First-principles data

Crystal & Symmetry & Case & Theory & Remark & Result \\
\hline
MnFeNi6 & P4/mmm & (001) in-plane biaxial strain of -1.6% & MEAM (force field) & - & elastic strain energy 4.708 meV per atom; average in-plane stress (σ_xx + σ_yy)/2 (tensile > 0) -4.297 GPa \\
CaBe2Ge2-type LaIr2Si2 & - & uniaxially strained by +2% along [001] & DFT (PBE) & - & elastic strain energy 3.489 meV per atom; uniaxial tensile stress (negative in compression) 3.253 GPa \\
ordered AlAs0.5P0.5 & P-4m2 & uniaxially strained by -0.5% along [110] & HSE06 hybrid DFT & doubtful: it includes the strain energy of another functional's geometry & elastic strain energy 0.159 meV per atom \\
ordered W0.25Mo0.75Te2 & Imm2 & ε_biax = -1.5% in the (010) plane, all other strains zero & rev-vdW-DF2 & doubtful & elastic strain energy 5.996 meV per atom \\
ordered W0.75Mo0.25SeTe & Pmm2 & (010) in-plane biaxial strain of +3% & PET-OMat-S+D3(BJ) (machine-learned potential) & - & elastic strain energy 20.75 meV per atom; average in-plane stress (σ_xx + σ_yy)/2 (tensile > 0) 4.811 GPa \\
ordered W0.5Mo0.5 & Cmmm & (001) in-plane biaxial strain of -1.2% & WC & doubtful & elastic strain energy 7.531 meV per atom \\
MoS2 & - & sheet, -1.2% equibiaxial in-plane strain & WC & - & elastic strain energy 4.965 meV per atom; mean in-plane stress (σ_xx + σ_yy)/2 (negative in compression) -2.171 N/m \\
B27 TiSi & - & (001) in-plane biaxial strain of +2.4% & DFT (PBEsol) & - & elastic strain energy 15.94 meV per atom; average in-plane stress (σ_xx + σ_yy)/2 (tensile > 0) 7.221 GPa \\
Mg4ZnCdO6 & Pm & +1% biaxial strain in the (001) plane, other dimensions held & r2SCAN meta-GGA & - & elastic strain energy 2.361 meV per atom; average in-plane stress (σ_xx + σ_yy)/2 (tensile > 0) 3.779 GPa \\
SiO2 & P1 & +0.5% biaxial strain in the (001) plane & Vashishta (force field) & - & elastic strain energy 0.135 meV per atom; average in-plane stress (σ_xx + σ_yy)/2 (tensile > 0) 0.258 GPa \\
ordered SnS0.5Se0.5 & Pmm2 & (001) in-plane biaxial strain of -2% & PBE+rVV10L & - & elastic strain energy 6.903 meV per atom; average in-plane stress (σ_xx + σ_yy)/2 (tensile > 0) -2.148 GPa \\
ordered PbTe0.75Se0.25 & Pm-3m & uniaxially strained by +1% along [110] & DFT (PBEsol) & - & elastic strain energy 0.386 meV per atom; uniaxial tensile stress (negative in compression) 0.443 GPa \\
rock-salt ZnO & Fm-3m & (110) in-plane biaxial strain of -3% & DFT (PBE) & - & elastic strain energy 16.37 meV per atom; average in-plane stress (σ_xx + σ_yy)/2 (tensile > 0) -8.498 GPa \\
hcp Rh & - & uniaxially strained by +1.6% along [11-20] & GFN1-xTB (tight binding) & - & elastic strain energy 1.763 meV per atom; uniaxial tensile stress (negative in compression) 2.303 GPa \\
zinc-blende ZnS & - & uniaxially strained by +1.5% along [111] & MACE-MPA-0 (machine-learned potential) & - & elastic strain energy 1.620 meV per atom; uniaxial tensile stress (negative in compression) 1.715 GPa \\
MnCoNi2 & Pmmm & uniaxially strained by +1% along [001] & CHGNet 0.3.0 (machine-learned potential) & - & elastic strain energy 0.573 meV per atom; uniaxial tensile stress (negative in compression) 1.498 GPa \\
SnSiGe & Cm & (100) in-plane biaxial strain of +0.8% & SevenNet-l3i5 (machine-learned potential) & - & elastic strain energy 1.015 meV per atom; average in-plane stress (σ_xx + σ_yy)/2 (tensile > 0) 0.768 GPa \\
α-GeTe & R3m & +1.5% uniaxial strain along [11-20] & PET-MAD-S 1.6 (machine-learned potential) & - & elastic strain energy 1.173 meV per atom; uniaxial tensile stress (negative in compression) 0.886 GPa \\
AgCd2AlS4 & Pmn21 & ε_biax = +3% in the (001) plane, all other strains zero & DFT (PBE) & doubtful: it includes the strain energy of another functional's geometry & elastic strain energy -14.44 meV per atom \\
ordered HgS0.25Se0.25Te0.5 & P3m1 & uniaxially strained by +0.8% along [0001] & Stillinger-Weber (force field) & - & elastic strain energy 0.320 meV per atom; uniaxial tensile stress (negative in compression) 0.432 GPa \\
Ni3Pb2S2 & R-3m & +3% biaxial strain in the (0001) plane, other dimensions held & SCAN & - & elastic strain energy 14.36 meV per atom; average in-plane stress (σ_xx + σ_yy)/2 (tensile > 0) 4.153 GPa \\
spinel V3O4 & - & (001) in-plane biaxial strain of +2.4% & MACE-MPA-0 (machine-learned potential) & - & elastic strain energy 6.085 meV per atom; average in-plane stress (σ_xx + σ_yy)/2 (tensile > 0) 3.380 GPa \\
GaAl2N3 & Cmc21 & shear strain of +4.5% between the [010] and [100] directions & CHGNet 0.3.0 (machine-learned potential) & - & elastic strain energy 4.702 meV per atom; shear stress component 3.043 GPa \\
ordered Mg0.5Zn0.5O & Cm & (001) in-plane biaxial strain of +0.75% & PET-OMAD-S+D3(BJ) (machine-learned potential) & - & elastic strain energy 0.699 meV per atom; average in-plane stress (σ_xx + σ_yy)/2 (tensile > 0) 1.256 GPa \\
ordered InTe0.5S0.5 & Ima2 & (001) in-plane biaxial strain of -2.4% & PET-MAD-S 1.6 (machine-learned potential) & - & elastic strain energy 4.680 meV per atom; average in-plane stress (σ_xx + σ_yy)/2 (tensile > 0) -1.052 GPa \\
beta-Si3N4 & P63/m & +0.5% uniaxial strain along [0001] & DFT (PBEsol) & - & elastic strain energy 0.358 meV per atom; uniaxial tensile stress (negative in compression) 2.384 GPa \\
w-BN & - & (0001) in-plane biaxial strain of +3% & DFT (PBE) & - & elastic strain energy 32.25 meV per atom; average in-plane stress (σ_xx + σ_yy)/2 (tensile > 0) 27.38 GPa \\
monoclinic LiYO2 & - & (001) in-plane biaxial strain of +1.2% & PET-OMat-S (machine-learned potential) & - & elastic strain energy 1.852 meV per atom; average in-plane stress (σ_xx + σ_yy)/2 (tensile > 0) 1.904 GPa \\
ordered InP0.5As0.5 & F-43m & (001) in-plane biaxial strain of -2.4% & PET-OMat-S+D3(BJ) (machine-learned potential) & - & elastic strain energy 7.915 meV per atom; average in-plane stress (σ_xx + σ_yy)/2 (tensile > 0) -1.974 GPa \\
AlSb & - & (001) in-plane biaxial strain of -1.2% & PET-MAD-S 1.6+D3(BJ) (machine-learned potential) & - & elastic strain energy 1.812 meV per atom; average in-plane stress (σ_xx + σ_yy)/2 (tensile > 0) -0.851 GPa \\
TaNb4P5 & P-6m2 & -2% biaxial strain in the (0001) plane & DFT (PBE) & - & elastic strain energy 12.48 meV per atom; average in-plane stress (σ_xx + σ_yy)/2 (tensile > 0) -6.132 GPa \\
KSc2AgO4 & C2/m & uniaxially strained by +3% along [100], zero transverse strain & DFT (PBEsol) & - & elastic strain energy 4.250 meV per atom; uniaxial tensile stress (negative in compression) 3.575 GPa \\